Relaxed structures from a DFT study of these cases:
- a P vacancy with added F near the interface of Al2O3 on In-terminated InP(001)
- a P vacancy near the interface of Al2O3 on In-terminated InP(001)

They can include metastable forms and reference structures, such as a clean host or a free molecule. Learned potentials proposed many of the starting structures, and made any amorphous part.

A periodic cell (Al58FH2In56O98P47, charge -2), relaxed in r2SCAN:
262
Lattice="11.8136 0 0 0 11.8136 0 0.3338 0.4991 31.6408" pbc="T T T"
In 0.371 0.129 0.015
In 6.401 5.593 0.026
O 7.538 10.63 0.017
In 2.706 3.206 0.247
In 11.613 6.189 0.19
In 5.953 0.1 0.334
In 8.999 3.061 0.265
In 8.815 9.13 0.644
In 2.877 9.117 0.916
P 4.454 4.678 1.538
P 7.361 1.738 1.678
P 10.299 4.643 1.749
P 7.26 7.421 1.694
P 10.495 10.707 1.714
P 1.443 1.646 1.806
P 1.377 7.412 1.827
P 4.483 10.658 1.974
In 5.851 3.229 3.147
In 8.912 0.242 3.159
In 11.784 3.147 3.221
In 3.05 6.065 3.212
In 8.795 6.092 3.234
In 11.763 9.105 3.217
In 5.927 8.979 3.271
In 2.9 0.289 3.373
P 7.437 10.538 4.633
P 4.47 1.748 4.716
P 10.297 1.719 4.723
P 1.513 4.61 4.657
P 7.332 4.625 4.708
P 4.402 7.586 4.743
P 10.311 7.582 4.668
P 1.454 10.522 4.742
In 5.95 0.206 6.143
In 11.828 6.108 6.13
In 11.786 0.22 6.192
In 2.969 3.19 6.209
In 8.83 3.182 6.21
In 5.904 6.12 6.216
In 2.933 9.077 6.232
In 8.874 9.082 6.175
P 1.468 1.715 7.636
P 10.332 4.673 7.636
P 1.456 7.569 7.649
P 7.389 7.62 7.649
P 4.446 10.578 7.629
P 7.377 1.685 7.666
P 4.438 4.651 7.689
P 10.323 10.553 7.665
In 2.97 0.259 9.116
In 11.802 3.188 9.14
In 11.784 9.041 9.138
In 5.912 9.104 9.134
In 8.872 0.239 9.169
In 5.936 3.186 9.182
In 2.942 6.118 9.156
In 8.865 6.15 9.155
P 1.439 10.594 10.505
P 4.439 1.715 10.618
P 10.332 1.737 10.624
P 1.453 4.666 10.618
P 7.42 4.672 10.649
P 4.441 7.603 10.581
P 7.384 10.569 10.608
P 10.335 7.586 10.658
In 2.927 9.144 11.948
In 11.805 0.214 12.092
In 5.971 0.286 12.113
In 2.891 3.144 12.095
In 5.921 6.157 12.121
In 8.827 9.077 12.121
In 8.986 3.287 12.2
In 11.79 6.079 12.195
P 4.454 10.523 13.428
P 1.43 1.689 13.542
P 1.42 7.784 13.457
P 7.424 1.814 13.565
P 4.374 4.669 13.555
P 7.41 7.578 13.637
P 10.238 10.621 13.551
P 10.526 4.56 13.8
In 3.029 6.41 14.821
In 3.005 12.026 14.86
In 5.908 9.164 15.018
In 8.888 0.375 15.133
In 5.924 3.268 15.062
In 9.018 6.146 15.145
In 11.61 9.062 15.051
In 0.329 3.045 15.588
F 1.362 5.976 16.019
P 1.402 10.642 16.299
P 4.503 1.617 16.381
P 4.543 7.561 16.537
P 7.127 10.851 16.469
P 7.512 4.56 16.599
P 10.424 7.585 16.723
P 10.486 1.35 16.804
In 2.827 3.071 17.525
In 8.725 9.222 17.51
In 2.833 9.054 17.58
In 6.407 6.383 17.93
In 8.995 2.883 18.098
In 1.959 5.58 18.185
In 5.964 0.613 18.302
O 1.476 7.615 18.402
In 0.918 11.784 18.545
O 7.263 8.099 18.594
O 1.601 1.902 18.894
O 7.722 1.444 19.137
O 4.426 3.252 19.18
O 2.584 10.391 19.191
H 9.546 4.013 19.29
O 8.504 10.226 19.442
O 3.503 6.023 19.741
O 4.414 0.627 19.786
O 0.821 4.598 19.891
Al 0.782 8.232 19.85
Al 7.026 9.252 19.927
O 5.433 9.947 19.945
Al 4.681 4.751 19.991
O 6.124 5.79 19.985
O 11.116 9.18 19.975
Al 1.149 2.892 20.26
Al 9.997 10.66 20.342
Al 3.937 10.797 20.284
O 11.583 11.611 20.279
Al 4.349 2.196 20.733
Al 7.922 1.414 20.93
O 11.768 7.058 20.921
O 11.405 2.454 20.984
O 2.222 8.333 20.981
O 6.219 2.167 21.162
Al 3.145 6.871 21.204
O 9.5 0.489 21.316
O 2.606 2.937 21.295
Al 0.486 5.486 21.347
O 7.174 8.209 21.425
Al 6.213 6.703 21.541
O 4.774 4.051 21.624
O 8.497 3.068 21.697
Al 10.788 8.419 21.651
Al 11.337 0.79 21.802
O 9.472 9.713 21.808
O 3.102 10.67 21.948
Al 10.234 3.26 22.076
Al 6.681 3.67 22.127
O 2.147 5.676 22.119
O 7.272 11.939 22.135
O 4.579 6.994 22.206
O 10.911 4.902 22.315
O 4.236 1.152 22.353
Al 2.068 9.3 22.491
O 1.19 0.931 22.564
Al 3.096 4.118 22.609
O 6.948 5.438 22.565
O 9.732 7.425 22.718
O 0.262 9.161 22.668
Al 5.92 1.077 22.78
Al 8.33 8.625 22.789
Al 8.888 11.477 23.007
Al 2.797 12.134 23.001
O 10.763 11.561 23.309
O 10.937 2.366 23.442
O 6.456 2.695 23.59
Al 10.272 5.999 23.583
O 2.765 8.146 23.71
O 1.595 3.781 23.784
Al 0.999 2.091 23.944
O 4.143 4.867 23.883
Al 3.782 6.669 24.004
O 8.387 10.004 24.002
Al 11.729 10.313 23.992
O 7.482 7.702 24.117
O 8.749 1.128 24.151
Al 7.38 5.973 24.212
O 1.733 10.453 24.18
O 8.989 5.153 24.429
O 2.743 1.317 24.521
O 6.083 0.436 24.557
O 11.7 6.379 24.565
Al 7.257 1.746 24.803
Al 1.162 5.131 24.896
Al 10.252 1.618 25.038
O 5.104 6.904 25.131
Al 2.312 9.08 25.149
O 12.031 1.454 25.402
Al 5.018 4.815 25.423
O 6.795 4.859 25.445
O 2.59 5.981 25.444
Al 8.043 8.932 25.419
O 10.952 9.579 25.393
O 9.405 7.573 25.807
Al 11.322 7.787 25.847
O 6.263 9.571 25.802
Al 8.506 4.104 25.904
Al 3.619 1.557 26.03
O 10.169 3.296 25.964
Al 5.954 11.285 26.017
O 4.536 3.144 26.121
O 7.743 2.5 26.282
O 1.204 8.347 26.294
O 3.606 9.031 26.274
Al 5.248 8.215 26.357
O 9.691 0.444 26.466
O 1.005 4.346 26.496
O 4.488 11.963 26.717
Al 10.265 10.513 26.881
Al 0.694 1.034 27.007
O 8.618 9.69 26.993
O 4.536 5.424 27.143
Al 11.361 3.623 27.245
Al 2.631 5.17 27.16
O 11.153 6.551 27.186
O 12.04 11.214 27.216
O 2.325 1.569 27.291
Al 9.388 6.6 27.271
O 6.761 7.488 27.35
O 6.838 12.082 27.368
Al 8.377 1.191 27.548
O 8.737 4.987 27.46
Al 2.561 8.254 27.631
Al 4.805 3.732 27.882
O 11.47 2.033 28.057
O 2.034 6.56 28.122
O 4.403 7.871 28.166
Al 5.734 6.303 28.263
O 3.054 3.894 28.401
Al 7.894 8.744 28.369
O 10.895 9.373 28.393
Al 5.302 0.515 28.469
Al 0.369 6.166 28.532
O 4.825 2.185 28.616
O 6.291 4.571 28.581
O 8.795 2.59 28.747
O 11.664 4.484 28.824
O 9.007 7.361 28.77
O 1.983 9.613 28.78
Al 0.373 10.454 28.774
Al 3.004 2.026 28.924
Al 8.001 4.158 28.915
O 6.497 9.685 29.034
O 9.033 12.004 29.004
O 3.634 12.023 29.28
Al 10.381 1.331 29.363
Al 5.257 8.583 29.575
Al 10.226 8.327 29.733
O 11.681 7.145 29.819
O 11.633 11.796 29.844
O 8.765 9.468 29.904
Al 3.001 10.564 29.899
Al 7.773 10.994 29.871
O 6.339 12.155 29.926
O 5.92 6.974 29.966
O 1.698 2.201 30.137
Al 0.494 3.5 30.175
O 8.124 4.749 30.621
O 4.127 9.383 30.602
O 10.838 2.511 30.738
H 4.26 2.87 30.934
O 1.248 4.725 31.211
O 2.038 10.858 31.33
O 10.484 8.282 31.516

A periodic cell (Al58FH2In56O98P47, charge +2), relaxed in HSE06:
262
Lattice="11.8136 0 0 0 11.8136 0 0.3338 0.4991 31.6408" pbc="T T T"
In 6.424 5.716 0.007
In 0.51 0.135 0.069
O 7.877 10.828 0.111
In 8.971 3.067 0.154
In 2.738 3.321 0.226
In 11.485 6.311 0.172
In 6.069 0.022 0.44
In 8.913 9.222 0.908
In 2.925 9.083 0.973
P 4.516 4.735 1.562
P 7.417 1.763 1.706
P 10.287 4.645 1.7
P 1.543 1.706 1.819
P 1.356 7.409 1.844
P 7.314 7.471 1.775
P 10.641 10.764 1.862
P 4.544 10.616 2.037
In 5.897 3.253 3.138
In 8.966 0.292 3.195
In 11.817 3.185 3.172
In 3.057 6.06 3.206
In 8.844 6.076 3.25
In 0.041 9.097 3.309
In 2.973 0.313 3.372
In 5.969 8.969 3.357
P 4.54 1.754 4.74
P 10.373 1.756 4.742
P 1.543 4.603 4.68
P 7.382 4.618 4.739
P 10.362 7.562 4.715
P 7.5 10.548 4.676
P 4.421 7.559 4.778
P 1.552 10.543 4.788
In 6.002 0.198 6.149
In 0.072 6.099 6.146
In 11.842 0.23 6.172
In 3.001 3.163 6.192
In 8.885 3.178 6.208
In 5.94 6.1 6.21
In 3.003 9.072 6.248
In 8.922 9.066 6.181
P 1.53 1.677 7.675
P 7.447 1.662 7.687
P 4.472 4.622 7.693
P 10.398 4.645 7.667
P 1.517 7.57 7.684
P 7.428 7.598 7.668
P 4.521 10.549 7.674
P 10.389 10.545 7.667
In 3.016 0.195 9.114
In 8.923 0.188 9.145
In 5.963 3.142 9.125
In 11.86 3.152 9.125
In 3 6.096 9.132
In 8.918 6.123 9.111
In 5.964 9.06 9.149
In 11.851 9.06 9.117
P 4.494 1.662 10.612
P 10.413 1.658 10.638
P 1.508 4.644 10.628
P 7.451 4.632 10.602
P 4.501 7.536 10.629
P 10.382 7.59 10.622
P 1.528 10.525 10.602
P 7.446 10.526 10.644
In 3.006 3.148 12.018
In 8.927 3.16 12.048
In 2.974 9 12.017
In 5.99 0.219 12.082
In 5.996 6.08 12.102
In 11.842 6.117 12.082
In 8.904 9.036 12.095
In 11.886 11.981 12.096
P 4.477 10.459 13.447
P 1.575 1.694 13.556
P 7.452 1.742 13.564
P 4.493 4.552 13.564
P 10.392 4.629 13.59
P 7.501 7.514 13.629
P 1.478 7.6 13.61
P 10.379 10.507 13.585
In 2.994 6.052 14.891
In 5.945 9.04 14.929
In 3.04 11.93 14.887
In 8.981 0.295 14.978
In 11.868 3.127 14.978
In 5.959 3.148 15.1
In 8.895 5.965 15.143
In 11.798 9.042 15.111
F 1.527 4.625 15.73
P 7.431 10.605 16.325
P 4.822 1.224 16.379
P 4.516 7.479 16.441
P 1.386 10.742 16.424
P 10.399 1.748 16.596
P 7.373 4.582 16.68
P 10.479 7.364 16.696
In 2.894 9.031 17.445
In 8.842 9.024 17.605
In 6.25 6.441 18.02
In 3.359 2.004 18.119
In 12 0.51 18.158
In 8.823 3.038 18.175
In 6.412 11.924 18.3
O 1.393 7.939 18.414
O 7.218 8.149 18.618
O 1.403 2.147 18.683
In 11.844 6.422 18.685
O 7.82 1.413 19.142
O 4.476 3.3 19.201
H 9.643 4.128 19.237
O 2.708 10.109 19.28
O 8.583 10.272 19.331
O 3.38 6.011 19.673
O 4.029 0.784 19.76
O 0.593 4.728 19.839
Al 1.293 9.062 19.77
O 5.66 10.422 19.773
Al 4.548 4.81 20.024
O 6.042 5.805 19.995
Al 7.108 9.329 19.958
O 11.39 9.376 20.029
O 11.485 11.838 20.072
Al 1.059 3.038 20.177
Al 3.922 10.915 20.308
Al 10.057 10.714 20.352
O 11.541 6.964 20.704
Al 4.361 2.265 20.848
Al 7.919 1.436 20.98
O 11.372 2.543 20.968
O 6.214 2.172 21.133
Al 3.031 6.808 21.143
O 2.18 8.316 21.103
O 2.521 3.006 21.186
O 9.491 0.482 21.336
Al 0.352 5.517 21.435
O 7.067 8.261 21.396
O 4.694 4.005 21.624
Al 6.132 6.714 21.567
Al 10.885 8.407 21.569
O 9.466 9.57 21.584
O 8.484 3.084 21.681
Al 11.33 0.877 21.842
O 3.132 10.645 21.953
Al 10.204 3.287 22.135
O 2.02 5.66 22.105
O 4.471 6.912 22.145
O 7.268 11.95 22.134
Al 6.656 3.677 22.151
O 4.245 1.132 22.352
O 10.835 4.916 22.43
O 1.213 0.927 22.541
Al 2.978 4.108 22.605
O 6.853 5.444 22.572
Al 2.114 9.258 22.628
O 9.794 7.441 22.679
Al 8.388 8.594 22.708
O 0.295 9.084 22.7
Al 5.921 1.044 22.848
Al 8.91 11.531 23.027
Al 2.799 12.105 23.021
O 10.803 11.462 23.183
O 10.931 2.265 23.389
O 6.451 2.658 23.577
Al 10.156 6.07 23.701
O 1.537 3.745 23.763
O 2.835 8.117 23.786
O 4.07 4.764 23.882
O 8.491 9.998 23.868
Al 1.009 2.044 23.967
Al 3.758 6.577 24.018
O 7.537 7.724 24.034
Al 11.739 10.258 23.999
O 8.771 1.135 24.15
O 1.773 10.371 24.21
Al 7.128 6.04 24.281
O 2.738 1.245 24.542
O 8.841 5.22 24.464
O 6.112 0.421 24.594
O 11.66 6.38 24.598
Al 7.269 1.739 24.823
Al 1.112 5.123 24.891
O 5.269 6.861 24.869
Al 10.221 1.658 25.117
Al 2.367 9.001 25.251
Al 8.127 8.972 25.309
O 12.006 1.436 25.402
Al 4.963 4.54 25.396
O 6.699 4.754 25.419
O 2.549 5.975 25.39
O 10.958 9.593 25.418
O 6.323 9.581 25.6
O 9.409 7.602 25.744
Al 8.442 4.149 25.911
Al 11.324 7.795 25.886
O 10.158 3.346 25.956
Al 3.636 1.4 26.079
O 4.552 2.96 26.132
Al 5.373 8.181 26.077
Al 6.037 11.25 26.082
O 7.776 2.513 26.253
O 1.208 8.345 26.37
O 3.694 8.773 26.354
O 9.678 0.486 26.491
O 0.988 4.295 26.458
O 4.521 11.825 26.742
O 8.559 9.738 26.9
Al 10.227 10.543 26.902
Al 0.696 1 27.002
O 4.45 5.325 27.005
Al 11.354 3.617 27.249
Al 2.574 5.098 27.159
O 11.062 6.561 27.201
Al 9.296 6.662 27.238
O 6.543 7.455 27.241
O 12.018 11.198 27.242
O 2.338 1.448 27.311
O 8.613 5.066 27.444
O 6.891 12.109 27.416
Al 8.383 1.306 27.609
Al 2.565 8.104 27.743
Al 4.769 3.653 27.898
O 11.484 2.018 28.04
O 1.892 6.447 28.106
Al 5.529 6.331 28.261
Al 7.643 8.873 28.262
O 3.03 3.803 28.37
O 10.789 9.445 28.421
O 4.135 7.558 28.508
Al 5.353 12.188 28.55
O 4.844 2.086 28.628
O 6.125 4.634 28.63
Al 12.055 6.154 28.565
O 6.074 9.684 28.622
O 8.823 7.491 28.66
O 8.539 2.699 28.758
O 11.643 4.451 28.824
O 1.975 9.545 28.839
Al 0.384 10.389 28.774
Al 3.026 1.934 28.945
Al 7.851 4.27 28.917
O 9.186 12.145 29.042
O 3.66 11.959 29.336
Al 10.632 1.246 29.426
Al 5.149 8.557 29.557
Al 9.995 8.415 29.679
O 11.46 7.131 29.818
O 8.463 9.559 29.758
O 6.075 7.087 29.933
O 11.769 11.733 29.9
Al 3.002 10.512 29.958
Al 8.021 11.219 29.995
O 6.423 12.039 30.029
O 1.7 2.161 30.142
Al 0.54 3.509 30.182
O 8.082 4.834 30.63
O 10.875 2.511 30.726
O 4.142 9.371 30.696
H 4.247 3.039 30.845
O 1.261 4.743 31.208
O 10.348 8.442 31.434
O 2.097 10.838 31.421

A periodic cell (Al58FH2In56O98P47, charge +1, net moment 1 μB), relaxed in HSE06:
262
Lattice="11.8136 0 0 0 11.8136 0 0.3338 0.4991 31.6408" pbc="T T T"
In 6.426 5.709 0.007
In 0.513 0.13 0.068
O 7.86 10.823 0.116
In 8.974 3.062 0.152
In 2.741 3.32 0.24
In 11.496 6.299 0.173
In 6.058 0.03 0.433
In 8.908 9.215 0.893
In 2.916 9.084 0.965
P 4.498 4.758 1.552
P 7.392 1.782 1.69
P 10.265 4.657 1.692
P 1.516 1.718 1.815
P 1.337 7.426 1.84
P 7.289 7.486 1.757
P 10.617 10.781 1.842
P 4.515 10.64 2.022
In 5.87 3.273 3.128
In 8.938 0.309 3.176
In 11.787 3.201 3.167
In 3.032 6.081 3.201
In 8.816 6.097 3.238
In 5.941 8.993 3.34
In 11.827 9.121 3.296
In 2.943 0.33 3.369
P 4.495 1.793 4.722
P 10.323 1.789 4.721
P 1.498 4.638 4.66
P 7.339 4.654 4.719
P 10.317 7.601 4.692
P 7.456 10.586 4.651
P 4.38 7.598 4.757
P 1.505 10.576 4.775
In 5.953 0.237 6.131
In 11.837 6.139 6.127
In 11.788 0.269 6.157
In 2.951 3.205 6.177
In 8.836 3.216 6.193
In 5.894 6.139 6.193
In 2.953 9.106 6.236
In 8.874 9.107 6.162
P 1.462 1.734 7.641
P 10.336 4.702 7.636
P 7.365 7.655 7.636
P 4.453 10.606 7.641
P 10.32 10.602 7.642
P 7.379 1.718 7.659
P 4.404 4.682 7.665
P 1.449 7.62 7.66
In 8.845 0.245 9.128
In 2.94 0.252 9.086
In 5.886 3.198 9.1
In 11.795 3.213 9.102
In 2.934 6.156 9.122
In 8.855 6.186 9.085
In 5.893 9.118 9.12
In 11.78 9.117 9.095
P 7.35 4.721 10.548
P 4.409 1.723 10.572
P 10.322 1.741 10.592
P 1.443 4.697 10.6
P 4.406 7.634 10.596
P 10.295 7.669 10.589
P 1.439 10.603 10.563
P 7.351 10.595 10.608
In 2.932 3.198 12.01
In 8.817 3.246 11.995
In 11.784 6.203 12.036
In 2.894 9.113 12.011
In 11.777 0.239 12.055
In 5.87 0.263 12.062
In 5.91 6.183 12.063
In 8.799 9.107 12.076
P 1.49 1.717 13.511
P 7.334 1.817 13.483
P 4.432 4.639 13.503
P 10.24 4.77 13.481
P 4.36 10.566 13.485
P 10.253 10.616 13.531
P 7.357 7.629 13.601
P 1.38 7.724 13.551
In 11.734 3.227 14.765
In 2.944 6.188 14.783
In 8.774 0.326 14.947
In 5.858 9.173 14.983
In 2.935 12.024 14.991
In 5.879 3.209 15.053
In 8.887 6.207 15.124
In 11.556 9.056 15.064
F 1.369 4.745 15.404
P 4.575 1.503 16.441
P 10.231 1.909 16.365
P 1.264 10.689 16.418
P 7.196 10.807 16.447
P 4.456 7.508 16.457
P 7.411 4.601 16.586
P 10.428 7.494 16.684
In 2.766 8.989 17.52
In 8.773 9.151 17.485
In 3.077 2.951 17.751
In 6.319 6.437 17.948
In 8.791 3.023 18.188
In 1.92 5.437 18.313
O 1.475 7.495 18.362
In 6.051 0.364 18.456
O 7.234 8.14 18.555
In 1.194 11.665 18.782
O 1.586 1.89 18.871
O 7.779 1.406 19.147
O 4.538 3.27 19.221
O 2.806 10.308 19.167
H 9.598 4.022 19.323
O 8.642 10.202 19.359
O 3.473 5.929 19.742
O 4.359 0.68 19.774
Al 0.816 8.113 19.845
O 5.686 10.257 19.841
O 0.819 4.535 19.948
Al 7.159 9.283 19.917
O 6.129 5.812 19.973
O 11.249 9.161 19.958
Al 4.725 4.749 20.078
Al 1.158 2.826 20.306
Al 10.097 10.619 20.349
Al 4.055 10.833 20.332
O 11.653 11.611 20.306
Al 4.421 2.183 20.812
O 11.776 6.972 20.892
Al 7.975 1.382 20.973
O 11.424 2.416 21.018
O 2.247 8.266 20.957
O 6.273 2.137 21.173
Al 3.132 6.792 21.221
O 9.549 0.432 21.317
O 2.647 2.876 21.279
Al 0.466 5.421 21.421
O 7.174 8.219 21.381
Al 6.25 6.69 21.555
Al 10.85 8.361 21.647
O 8.541 3.027 21.715
O 4.793 3.975 21.657
O 9.52 9.607 21.705
Al 11.376 0.764 21.881
O 3.175 10.599 21.933
Al 10.265 3.21 22.14
O 2.146 5.604 22.136
O 4.591 6.892 22.145
Al 6.737 3.625 22.182
O 7.324 11.915 22.152
O 4.298 1.064 22.377
O 10.899 4.857 22.387
Al 2.125 9.227 22.505
O 1.259 0.875 22.584
Al 3.076 4.036 22.635
O 6.939 5.406 22.571
O 9.772 7.379 22.682
Al 8.391 8.584 22.74
O 0.321 9.086 22.673
Al 5.973 1.012 22.854
Al 8.951 11.473 23.026
Al 2.851 12.045 23.049
O 10.829 11.458 23.27
O 10.982 2.257 23.447
O 6.497 2.628 23.612
Al 10.21 5.989 23.649
O 2.84 8.061 23.687
O 1.594 3.71 23.773
O 4.132 4.728 23.908
O 8.491 9.973 23.916
Al 1.054 2.01 23.988
Al 3.787 6.534 24.022
Al 11.795 10.238 24.009
O 7.54 7.699 24.055
O 8.814 1.094 24.159
O 1.825 10.342 24.176
Al 7.201 6 24.276
O 8.901 5.181 24.464
O 6.153 0.389 24.613
O 2.786 1.213 24.564
O 11.683 6.339 24.581
Al 7.321 1.695 24.836
Al 1.15 5.092 24.88
O 5.279 6.828 24.892
Al 10.269 1.621 25.115
Al 2.394 8.941 25.172
Al 8.135 8.944 25.338
O 12.055 1.418 25.432
Al 5.022 4.532 25.417
O 6.756 4.746 25.438
O 2.576 5.961 25.382
O 10.991 9.562 25.414
O 6.34 9.557 25.629
O 9.419 7.589 25.764
Al 8.493 4.118 25.92
Al 11.339 7.763 25.867
O 10.193 3.317 25.974
Al 3.674 1.388 26.095
Al 5.391 8.152 26.081
Al 6.068 11.23 26.099
O 4.591 2.951 26.155
O 7.811 2.489 26.264
O 1.236 8.31 26.316
O 3.707 8.752 26.297
O 9.712 0.465 26.509
O 1.025 4.282 26.459
O 4.557 11.815 26.77
O 8.583 9.723 26.919
Al 10.256 10.519 26.896
Al 0.733 0.979 27.026
O 4.476 5.314 27.016
Al 2.601 5.088 27.159
O 11.088 6.548 27.199
O 6.576 7.441 27.25
O 12.047 11.176 27.242
O 2.373 1.44 27.33
Al 11.394 3.596 27.25
Al 9.321 6.648 27.25
O 6.92 12.094 27.432
O 8.649 5.047 27.451
Al 8.412 1.29 27.617
Al 2.582 8.104 27.698
Al 4.791 3.643 27.911
O 11.517 2.005 28.057
O 1.917 6.447 28.095
Al 5.552 6.321 28.259
Al 7.669 8.857 28.276
O 3.054 3.801 28.383
O 10.812 9.429 28.426
O 4.161 7.572 28.464
O 6.153 4.623 28.63
Al 12.083 6.147 28.563
O 6.107 9.673 28.645
Al 5.37 12.185 28.552
O 4.865 2.082 28.651
O 8.845 7.473 28.676
O 8.569 2.687 28.771
O 11.672 4.443 28.82
O 1.995 9.535 28.815
Al 0.401 10.378 28.778
Al 7.877 4.258 28.918
Al 3.048 1.93 28.963
O 9.196 12.136 29.061
O 3.677 11.953 29.349
Al 10.641 1.242 29.431
Al 5.156 8.548 29.551
Al 10.02 8.403 29.687
O 11.483 7.122 29.817
O 8.489 9.548 29.774
O 6.063 7.069 29.933
Al 3.011 10.5 29.947
O 11.781 11.727 29.896
Al 8.022 11.207 29.998
O 6.429 12.034 30.029
O 1.715 2.158 30.151
Al 0.551 3.502 30.185
O 8.091 4.835 30.627
O 10.887 2.508 30.73
O 4.141 9.354 30.69
H 4.249 3.02 30.869
O 1.266 4.744 31.208
O 10.364 8.431 31.44
O 2.088 10.824 31.398
